Computed values

## gas-phase oxidative addition Ru(Me-amd)2(CO) + HI → RuH(Me-amd)2I(CO), Me-amd: N,N'-dimethylacetamidinate
ωB97X-D3(BJ) results
Hirshfeld charge on the Ru in the first reactant: 0.47 e
I-H distance (reacting bond in the second reactant): 1.61 Å
I-H Mayer bond order (reacting bond in the second reactant): 0.99
Hirshfeld charge on the I in the second reactant: -0.06 e

## gas-phase oxidative addition of PH3 to Ru(dmbd)(CO)2 to give RuH(dmbd)(PH2)(CO)2, dmbd: 2,3-dimethylbutadiene
ωB97X-D3(BJ) results
Hirshfeld charge on the Ru in the first reactant: 0.30 e
P-H distance (reacting bond in the second reactant): 1.42 Å
P-H Mayer bond order (reacting bond in the second reactant): 0.98
Hirshfeld charge on the P in the second reactant: 0.02 e